crystal	space group	functional	computed minimum direct energy gap [eV]	Z$_{VBM}$	Z(CBM)	computed E$_g$ (with SOC) [eV]	computed direct band gap with SOC [eV]
Ba2SrBN3	P4/mmm	GW (G0W0 from r2SCAN)	2.13	0.73	0.81	1.96	2.10